First-principles data

Q: What does hybrid DFT (HSE06) give for Ca2NCl (space group R-3m)?
A: The calculated lowest direct band-gap energy E_dir is 3.523 eV.

Q: What does PBEsol0 give for Mg2BeS3 (space group Cc) (+4.5% shear strain between [010] and [001])?
A: The calculated lowest direct band-gap energy E_dir is 5.178 eV.

Q: What does hybrid DFT (HSE06) give for Cu2CdSnS2Se2 (space group Fmm2)?
A: The calculated lowest direct band-gap energy E_dir is 0.858 eV.

Q: What does hybrid DFT (HSE06) give for PbZn4Se2Te3 (space group R3m)?
A: The calculated lowest direct band-gap energy E_dir is 1.382 eV.

Task: estimate the WC result for LuSb2O4Cl (space group P4/mmm).
Answer: calculated lowest direct band-gap energy E_dir 1.362 eV

Q: What does DD-r2SCANH give for LaBi2O4Br (space group P4/mmm)?
A: The calculated lowest direct band-gap energy E_dir is 3.386 eV.

Q: What does DFT (LDA) give for CuY3N2S2 (space group P-4m2)?
A: The calculated lowest direct band-gap energy E_dir is 0.859 eV.

In the lab, MgSe (zincblende, F-43m) shows a band gap of 4.0 eV.
Task: estimate the DFT-PBEsol result for wurtzite MgSe (space group P6_3mc).
Answer: calculated lowest direct band-gap energy E_dir 2.523 eV

Task: estimate the hybrid DFT (HSE06) result for BiInO3 (space group Pna21) (+2.4% biaxial strain in the (001) plane).
Answer: calculated lowest direct band-gap energy E_dir 4.098 eV

Q: What does RS-DDH give for strontium magnesium titanium oxide (SrMg2Ti2O7) (space group Imm2)?
A: The calculated lowest direct band-gap energy E_dir is 5.057 eV.

Q: What does DFT (r2SCAN) give for lithium cadmium tin telluride (Li2CdSnTe4) (space group I-42m)?
A: The calculated lowest direct band-gap energy E_dir is 1.190 eV.

Task: estimate the hybrid DFT (HSE06) result for gallium aluminum arsenide (GaAl2As3) (space group I-4m2) (+2.4% isotropic strain within the (110) plane).
Answer: calculated lowest direct band-gap energy E_dir 1.911 eV

Q: What does hybrid DFT (HSE06) give for titanium tin platinum selenide (TiSnPtSe6) (space group P312)?
A: The calculated lowest direct band-gap energy E_dir is 1.116 eV.

Q: What does hybrid DFT (HSE06) give for Ga3AlP4 (space group R3m) (-2.4% uniaxial strain along [0001])?
A: The calculated lowest direct band-gap energy E_dir is 2.300 eV.

Task: estimate the DFT (r2SCAN) result for Cs6B2AsP3 (space group P1).
Answer: calculated lowest direct band-gap energy E_dir 2.119 eV

Task: estimate the DFT-PBEsol result for Mg2Cd3SSe4 (space group R3m) (-1.5% biaxial strain in the (0001) plane).
Answer: calculated lowest direct band-gap energy E_dir 0.979 eV

Task: estimate the LAK result for potassium niobium fluoride (KNbF6) (space group Fm-3m).
Answer: calculated lowest direct band-gap energy E_dir 6.403 eV

Task: estimate the hybrid DFT (HSE06) result for scandium silver selenide (ScAgSe2) (space group R3m) (+3% uniaxial strain parallel to [0001]).
Answer: calculated lowest direct band-gap energy E_dir 2.096 eV

Task: estimate the DSH result for MgHfSiO5 (space group Cc) (pressurized to 8 GPa).
Answer: calculated lowest direct band-gap energy E_dir 8.119 eV

Q: What does optB88-vdW give for silver zinc indium sulfide (AgZn2InS4) (space group I-42m)?
A: The calculated lowest direct band-gap energy E_dir is 0.994 eV.

Q: What does r2SCAN0 give for Li2GaAlSe2S2 (space group C2)?
A: The calculated lowest direct band-gap energy E_dir is 4.277 eV.

Q: What does RS-DDH give for Al3BN4 (space group P-43m) (pressurized to 1.5 GPa)?
A: The calculated lowest direct band-gap energy E_dir is 5.156 eV.

Q: What does revM06 give for ZnMg3S3Se (space group R3m)?
A: The calculated lowest direct band-gap energy E_dir is 4.880 eV.

Q: What does DFT (r2SCAN) give for ScAl2CNO (space group R-3m) (+3% uniaxial strain parallel to [11-20])?
A: The calculated lowest direct band-gap energy E_dir is 0.934 eV.